DFT results

1. acetylacetone (enol) adsorbed on chlorinated monoclinic HfO2(-111), with 2.3 terminal Cl and 6.9 bridging Cl per nm², coverage 0.76 per nm², intact: r²SCAN+rVV10 shortest nonbonded distance from adsorbate O to surface Cl 3.15 Å, largest change in O-H bond length on adsorption -0.013 Å